With binary-encounter-Bethe (BEB) theory on G0W0 levels//ωB97X-D3(BJ), we obtain for gaseous BOCl (name: chlorooxoboron) (remark: not checked against measurements) an electron-impact total ionization cross section (TICS) at 15 eV of 0.258 Å², an electron-impact total ionization cross section (TICS) at 20 eV of 1.56 Å², an electron-impact total ionization cross section (TICS) at 30 eV of 3.56 Å², an electron-impact total ionization cross section (TICS) at 50 eV of 5.41 Å², an electron-impact total ionization cross section (TICS) at 70 eV of 5.92 Å² and an electron-impact total ionization cross section (TICS) at 100 eV of 5.90 Å².
With binary-encounter-Bethe (BEB) theory on G0W0 levels//ωB97X-D3(BJ), we obtain for gaseous NbF4Cl (name: chlorotetrafluoroniobium) (remark: not checked against measurements) an electron-impact total ionization cross section (TICS) at 15 eV of 0.259 Å², an electron-impact total ionization cross section (TICS) at 20 eV of 2.19 Å², an electron-impact total ionization cross section (TICS) at 30 eV of 5.77 Å², an electron-impact total ionization cross section (TICS) at 50 eV of 9.40 Å², an electron-impact total ionization cross section (TICS) at 70 eV of 10.8 Å² and an electron-impact total ionization cross section (TICS) at 100 eV of 11.4 Å².
With binary-encounter-Bethe (BEB) theory on G0W0 levels//ωB97X-D3(BJ), we obtain for gaseous SnF4(NMe3) (name: tetrafluoro(trimethylamine)tin) (remark: not checked against measurements) an electron-impact total ionization cross section (TICS) at 15 eV of 0.426 Å², an electron-impact total ionization cross section (TICS) at 20 eV of 3.63 Å², an electron-impact total ionization cross section (TICS) at 30 eV of 9.46 Å², an electron-impact total ionization cross section (TICS) at 50 eV of 15.3 Å², an electron-impact total ionization cross section (TICS) at 70 eV of 17.3 Å² and an electron-impact total ionization cross section (TICS) at 100 eV of 17.8 Å².
With binary-encounter-Bethe (BEB) theory on G0W0 levels//ωB97X-D3(BJ), we obtain for gaseous SnH3F (name: fluorotrihydridotin) (remark: not checked against measurements) an electron-impact total ionization cross section (TICS) at 15 eV of 0.503 Å², an electron-impact total ionization cross section (TICS) at 20 eV of 1.85 Å², an electron-impact total ionization cross section (TICS) at 30 eV of 3.82 Å², an electron-impact total ionization cross section (TICS) at 50 eV of 5.41 Å², an electron-impact total ionization cross section (TICS) at 70 eV of 5.80 Å² and an electron-impact total ionization cross section (TICS) at 100 eV of 5.72 Å².